Computed values

* Ca2CN2Cl2 [#12]: DFT (r2SCAN) minimum C–N interatomic distance 1.23 Å, minimum Ca–N interatomic distance 2.45 Å, minimum Ca–Cl interatomic distance 2.86 Å
* VNb2Li3O6 [#12]: r2SCAN+U magnetic moment per atom 0.0 Bohr magnetons per atom
* Co4ZrHf2Si4 [#71]: DFT (r2SCAN) maximum ρλ over the transport axes 55.1 ×10⁻¹⁶ Ω m², current spin polarisation P 22 %
* Rh3Co2V3 [#47]: DFT (r2SCAN) average volume per atom 13 Å³ per atom